DFT results

Compound; System; Theory; Remark; log10 of the uptake rate on H-terminated Si normalized to that on SiO2 at 150 °C; log10 of the uptake rate on H-terminated Si normalized to that on SiO2 at 250 °C; log10 of the uptake rate on H-terminated Si normalized to that on SiO2 at 350 °C
H-terminated Si(100)-(2×1) (one H per dimer atom) vs. a-SiO2 (4.1 OH/nm²); initial uptake of dicarbonyl(cyclopentadienyl)(ethyl)ruthenium with no inhibitor, precursor at 10 Pa; transition-state theory on rev-vdW-DF2//r2SCAN+rVV10 (no better than guessing on published processes); "this method missed its lab check on sticking probabilities; first steps on ideal surfaces, not a film's selectivity; one patch of a glass that a learned potential made; the slab has a lower form; this approach missed its lab check on selectivity; uptake on SiO2 is rough"; -13.3; -10.6; -8.8